{"formula": "monoclinic Tl2LaAcTe2Se2", "sg": "#10", "xc": "HSE06 hybrid DFT", "calculated density [g/cm3]": 6.672, "mean nearest-neighbour (NN) spacing [Å]": 3.203, "lattice parameter a [Å]": 7.997, "b lattice parameter [Å]": 4.599, "c-axis lattice parameter [Å]": 8.446, "angle β between the conventional lattice vectors a and c [degrees]": 107.9}